{"compound": "adsorbed TiF4 + adsorbed H → adsorbed TiF3 + adsorbed HF on Al-terminated Al3Ti(110)", "method": "optB88-vdW//rev-vdW-DF2", "remark": "the same calculation in rev-vdW-DF2 missed its lab check; the saddle is only one stage's, and another may be higher; DFT didn't follow the whole path", "E_act vs. separately adsorbed reactants [eV]": 2.40}
{"compound": "surface step H2O* + F* → HF* + OH* on the (321) face of molybdenum", "method": "r²SCAN+rVV10//rev-vdW-DF2", "remark": "the same calculation in rev-vdW-DF2 missed its lab check", "E_act vs. separately adsorbed reactants [eV]": 0.65}
{"compound": "cyclo[C(CH2CH)CH(O)CHCHCHCH](ads) + O(ads) → cyclo[C(CHCH)CH(O)CHCHCHCH](ads) + OH(ads) on Ru(10-11)", "method": "r²SCAN+rVV10//rev-vdW-DF2", "remark": "the same calculation in rev-vdW-DF2 missed its lab check", "E_act vs. separately adsorbed reactants [eV]": 1.41}
{"compound": "the reaction CH2C(CH)O* + O* → CH2C(C)O* + OH* on Rh(111)", "method": "rev-vdW-DF2", "remark": "this method missed its lab check", "E_act vs. separately adsorbed reactants [eV]": 1.31}
{"compound": "the reaction CHC* + O* → C2* + OH* on Ni(111)", "method": "r²SCAN+rVV10//rev-vdW-DF2", "remark": "the same calculation in rev-vdW-DF2 missed its lab check", "E_act vs. separately adsorbed reactants [eV]": 1.41}
{"compound": "reaction Ir(acac)2* + H* → Ir(acac)* + Hacac* on Al/Ir-terminated IrAl(110)", "system": "Hacac: acetylacetone (enol), acac: acetylacetonate", "method": "optB88-vdW//rev-vdW-DF2", "remark": "the same calculation in rev-vdW-DF2 missed its lab check; the barrier may be far too high, as the path may not begin at the reactant's lowest pose; DFT didn't follow the whole path", "E_act vs. separately adsorbed reactants [eV]": 2.32}
{"compound": "the reaction Rh(Me-amd)* + H* → Rh* + HMe-amd* on Al/Rh-terminated RhAl(110)", "system": "HMe-amd: N,N'-dimethylacetamidine, Me-amd: N,N'-dimethylacetamidinate", "method": "rev-vdW-DF2", "remark": "this method missed its lab check; the saddle is only one stage's, and another may be higher; a lower path, on which other bonds change too, may exist; DFT didn't follow the whole path", "E_act vs. separately adsorbed reactants [eV]": 1.32}
{"compound": "reaction MoF5* + Si* → MoF4* + SiF* on Si-terminated hexagonal MoSi2(10-11)", "method": "r²SCAN+rVV10//rev-vdW-DF2", "remark": "the same calculation in rev-vdW-DF2 missed its lab check; the surface itself rearranges; further bonds break past the saddle", "E_act vs. separately adsorbed reactants [eV]": 1.28}